{"formula": "Si3H8 adsorbed on the silicon-terminated (112) face of tetragonal WSi2 already covered with 14.5 fluorine atoms per square nanometer", "case": "periodic surface cell of 1.24 square nanometres", "xc": "optB88-vdW//rev-vdW-DF2", "remark": "the same calculation in rev-vdW-DF2 missed its lab check on clean surfaces; the surface itself rearranges; the layer rearranges into a lower form than its reference; the layer has a lower arrangement that the search missed; may include a further rebuilding of the surface", "adsorption energy (negative values indicate binding) [eV]": -0.56, "adsorption energy relative to that on the clean surface (positive = destabilized) [eV]": 0.08}
{"formula": "cyclo-C(CH3)CH2CH2CH2CH adsorption structure on Ir(100)", "xc": "rev-vdW-DF2", "remark": "this method missed its lab check", "adsorption energy (negative values indicate binding) [eV]": -1.79, "formation energy relative to CH4(g) and H2(g) [eV]": 3.45}
{"formula": "EtOH adsorbed on hydroxylated monoclinic ZrO2(001), with 7.5 bridging OH per nm²", "case": "coverage 0.93 per nm², intact", "xc": "HSE06-D3//r2SCAN+rVV10", "remark": "not checked against measurements", "E_ads (negative for stable adsorption) [eV]": -1.07}
{"formula": "RhCl(CO)2(ads) on (Al,Rh)-terminated RhAl(110) with C2H5(ads) already present at 4.0 nm⁻²", "case": "periodic surface cell of 1.01 square nanometres", "xc": "r2SCAN+rVV10//rev-vdW-DF2", "remark": "the same calculation in rev-vdW-DF2 missed its lab check on clean surfaces", "adsorption energy (negative values indicate binding) [eV]": -3.52}
{"formula": "CH3 adsorbed on Si-terminated NbSi2(10-12) precovered with 13.7 Si per nm²", "case": "1.53 nm² cell", "xc": "rev-vdW-DF2", "remark": "this method missed its lab check on clean surfaces; the surface itself rearranges; the layer rearranges into a higher form than its reference, and a lower one may exist; the layer has a lower arrangement that the search missed", "adsorption energy (negative values indicate binding) [eV]": -2.82, "adsorption energy relative to that on the clean surface (positive = destabilized) [eV]": -0.27}
{"formula": "AlMeCl2 adsorbed on Si(111), with one H on each top Si atom", "case": "molecular adsorbate, areal density 0.87 nm⁻²", "xc": "HSE06-D3//r2SCAN+rVV10", "remark": "not checked against measurements; counts from the monomer, though the vapour can be largely dimers", "E_ads (negative for stable adsorption) [eV]": -0.70}
{"formula": "MoHCp(CO)3 adsorbed on Mo(110) precovered with 9.1 CO per nm²", "case": "periodic surface cell of 1.75 square nanometres", "xc": "r2SCAN+rVV10//rev-vdW-DF2", "remark": "the same calculation in rev-vdW-DF2 missed its lab check on clean surfaces", "adsorption energy (negative values indicate binding) [eV]": -4.59}
{"formula": "EtSH/GaP(110) (clean surface)", "case": "molecular adsorbate, areal density 0.80 nm⁻²", "xc": "r2SCAN+rVV10", "remark": "this method missed its lab check", "E_ads (negative for stable adsorption) [eV]": -1.14}
{"formula": "H2O on the Si-terminated (110) surface of Mo3Si precovered with 17.7 O/nm²", "case": "periodic surface cell of 1.35 square nanometres", "xc": "RPBE//rev-vdW-DF2", "remark": "the same calculation in rev-vdW-DF2 missed its lab check on clean surfaces; the surface itself rearranges; the layer rearranges into a lower form than its reference; the layer has a lower arrangement that the search missed; may include a further rebuilding of the surface", "adsorption energy (negative values indicate binding) [eV]": -1.21}
{"formula": "InMe3 adsorbed on β-Si3N4(10-10) with 4.5 NH2 and 4.5 NH per nm²", "case": "coverage 0.76 per nm², intact", "xc": "ωB97M-V//r2SCAN+rVV10", "remark": "not checked against measurements", "E_ads (negative for stable adsorption) [eV]": -1.31}
{"formula": "SiH3CH3 adsorbed on Si-terminated PtSi(011) (axes b < a < c) carrying 5.1 preadsorbed F per nm²", "case": "periodic surface cell of 1.58 square nanometres", "xc": "r2SCAN+rVV10//rev-vdW-DF2", "remark": "the same calculation in rev-vdW-DF2 missed its lab check on clean surfaces; it may split as it lands", "adsorption energy (negative values indicate binding) [eV]": -0.48}
{"formula": "N2O/hydroxylated m-HfO2(001), bridging OH density 7.6 nm⁻²", "case": "molecular adsorbate, areal density 0.95 nm⁻²", "xc": "r2SCAN+rVV10", "remark": "not checked against measurements", "E_ads (negative for stable adsorption) [eV]": -0.41}